crystal & symmetry & case & experiment & theory & remark & result \\
\hline
orthorhombic Ti$_5$GeSi$_2$ & Fmmm, #69 & neutral Ge$_{Ti}$ (14-fold site), 32-atom simulation cell, with respect to the elemental phases & - & DFT-HSE06 & doubtful: it includes the strain energy of another functional's geometry & formation energy E$_f$ 1.7 eV \\
tetragonal Ti$_2$Co$_2$Cu & P4/mbm, #127 & - & - & DFT-r2SCAN & - & unit cell dimension a 6.733 Å; lattice parameter c 2.857 Å; calculated density 7.106 g/cm³; mean NN distance 2.426 Å; shortest interatomic contact 2.379 Å \\
NbPt & Pmma & - & - & DFT-PBEsol & - & atomic volume 16 Å³/atom \\
monoclinic Ge$_2$Sb$_4$STe$_7$ & Pm, #6 & neutral V$_{Sb}$ (site 1 of 4), 28-atom simulation cell, with respect to the elemental phases & - & rVV10 & doubtful: the cells may differ in a second way, such as a distortion that only some of them made, so their differences needn't come from the stated change & formation energy E$_f$ 1.3 eV \\
tetragonal BaZnSe$_2$(101) surface & P4$_2$/m, #84 & t$_{film}$ = 12.8 Å & - & DFT-PBEsol & - & ionization potential (IP) 5.3 eV \\
MnCoGa2 & P4/mmm & neutral Ga vacancy, 32-atom cell & - & BEEF-vdW & doubtful & net spin magnetisation per cell 19.38 μ_B \\
RbAgHgSe2 & C2/m & Cd substituting for Ag, 1 in 6 & - & DFT-r2SCAN & - & unit cell dimension a 13.90 Å; b-axis lattice constant 4.507 Å; lattice parameter c 10.07 Å; average of the 6 shortest interatomic distances from the doping site 2.956 Å; ΔV$_{atom}$/V$_{atom}$ 1.314 % \\
La3ZnO6 & Cmc21 & neutral Zn-on-La antisite (site 1 of 2), 40-atom cell, from the pure elements & - & BEEF-vdW & doubtful: it includes the strain energy of another functional's geometry & formation energy E$_f$ 8.5 eV \\
AlN & Fm-3m & - & AlN (P63mc): refractive index = 2.15 (infrared) & HSE06+BSE & - & refractive index n at 589 nm with electron-hole interaction 2.228 \\
Zr2Al2Si2C5 & R-3m & O substituting for C (4-fold site), 1 in 15 & - & r2SCAN+D3(BJ) & - & density of states within about 0.4 eV of the Fermi energy 0.148 states/eV per atom \\
trigonal TaMo$_5$(10$\bar{1}$0) surface & P$\bar{3}$m1, #164 & t$_{film}$ = 15.5 Å & - & HSEsol+SOC & - & calculated bandgap 0.0 eV \\
orthorhombic BeB$_2$C$_2$ & Pmmn, #59 & neutral V$_{C}$ (site 2 of 3), 40-atom simulation cell, with respect to the elemental phases & - & SCAN+rVV10 & doubtful: it includes the strain energy of another functional's geometry & formation energy E$_f$ 5.0 eV \\
orthorhombic K$_2$PdO$_2$ & Cmc2$_1$, #36 & neutral V$_{O}$ (7-fold site), calculated in a cell of 30 atoms & - & DFT-r2SCAN & - & maximum host-atom displacement 0.133 Å \\
Pb4At7I & Cm & - & - & r2SCAN+rVV10 & - & harmonic average of the effective mass of holes over crystal directions 0.595 m_0; Voigt–Reuss–Hill shear modulus 7.01 GPa; isotropic Young's modulus in the Voigt–Reuss–Hill (VRH) scheme 18.18 GPa; mixing energy relative to PbAt$_2$ and PbI$_2$ in the P63mc structure 0.297 meV per atom; Hill-averaged Poisson ratio 0.297 \\
tetragonal Mg$_6$LaIn$_2$ & P4/mmm, #123 & - & - & rMS-RPBEl & - & density of states within about 0.4 eV of the Fermi energy 0.408 states/eV per atom \\
ScZnIn$_2$ & - & (001)-oriented slab, thickness ≈ 7 Å, indexed as {0001} in the underlying hexagonal cell, Mg substituted for the outermost In & - & TM & - & density of states within about 0.2 eV of the Fermi energy 0.746 states/eV per atom \\
rock-salt TaC & Fm$\bar{3}$m, #225 & Al$_{Ta}$, 12.5% Al doping & - & DFT-HSE06 & - & density of states within about 0.4 eV of the Fermi energy 0.254 states/eV per atom \\
monoclinic AgTeI & C2/m, #12 & - & - & HISS+SOC & - & calculated direct gap E$_g$,dir 1.246 eV \\
half-Heusler MgPtSn & - & neutral V$_{Pt}$, 24-atom simulation cell, with respect to the elemental phases & - & DFT-PBEsol & - & formation energy E$_f$ 2.1 eV \\
tetragonal V$_2$MoAu(101) surface & P4/nmm, #129 & t$_{film}$ = 9.0 Å & - & DFT-HSE06 & doubtful: it includes the strain energy of another functional's geometry & surface energy γ 2.5 J m⁻² \\
rhombohedral Ru$_5$Ni$_2$(11$\bar{2}$0) surface & R$\bar{3}$m, #166 & t$_{film}$ = 5.3 Å & - & DFT-HSE06 & - & WF 4.6 eV \\
tetragonal NbAu$_2$Ag & P4/mmm, #123 & - & - & rMS-RPBEl & - & density of states within about 0.2 eV of the Fermi energy 0.582 states/eV per atom; average Fermi velocity 6.018 10⁵ m/s \\
cubic ScTaFe$_4$ & F$\bar{4}$3m, #216 & Hf$_{Ta}$, on 1 of 4 sublattice sites & - & MS-B86bl & - & density of states within about 0.4 eV of the Fermi energy 0.648 states/eV per atom; near-E$_F$ spin polarization 0.08 %; largest atomic spin magnetic moment 2.093 μ_B \\
rhombohedral K$_2$MnGeF$_6$ & R$\bar{3}$, #148 & Al$_{Ge}$, on 1 of 4 sublattice sites & - & r2SCAN+rVV10 & doubtful: it includes the strain energy of another functional's geometry & substitution energy -3.3 eV \\
orthorhombic Zr$_3$Ti$_3$Au$_2$ & Pmm2, #25 & neutral V$_{Au}$ (site 2 of 2), calculated in a cell of 32 atoms & - & r2SCAN+D3(BJ)+SOC & - & density of states within about 0.4 eV of the Fermi energy 1.055 states/eV per atom \\
MgTi2C & R-3m & (11-20) surface, 4.6 Å film & - & DFT-PBEsol & - & density of states within about 0.2 eV of the Fermi energy 1.180 states/eV per atom \\
Al2Cu & P21/m & (010) surface, 9.7 Å film & bulk Al2Cu (Al2Cu type, I4/mcm): band gap = 0 eV (a metal, no gap) & DFT-HSE06 & - & calculated bandgap 0.0 eV \\
monoclinic MgZn$_3$S$_4$(010) surface & Cm, #8 & t$_{film}$ = 9.6 Å & - & r2SCAN+D3(BJ) & doubtful: it includes the strain energy of another functional's geometry & surface energy γ 0.7 J m⁻² \\
trigonal NbMo$_3$S$_2$Se$_6$ & P3m1, #156 & neutral Mo$_{i}$, 36-atom simulation cell, with respect to the elemental phases & - & rev-vdW-DF2 & - & formation energy E$_f$ 1.4 eV \\
PtSeTe & P21/m & (010) surface, 7.8 Å film & - & DFT-HSE06 & doubtful: it includes the strain energy of another functional's geometry & surface energy γ 0.9 J m⁻² \\
trigonal ZrP$_2$O$_6$F$_2$ & P$\bar{3}$m1, #164 & two-dimensional crystal, 3L & - & rVV10 & - & cleavage energy 0.3 J m⁻² \\
monoclinic TaSn$_2$SSe$_5$ & Cm, #8 & two-dimensional crystal, 1 ML & - & BEEF-vdW & doubtful: it includes the strain energy of another functional's geometry & formation energy -0.4 eV atom⁻¹ \\